type-I clathrate Ge, P$_{\mathrm{Ge}}$ by a hydrogen-like model (on r2SCAN's band mass) (remark: a hydrogen-like estimate) => P's donor level below the conduction-band bottom, by HSE06 0.07 eV, defect's deepest level by HSE06, from the nearer band edge 0.07 eV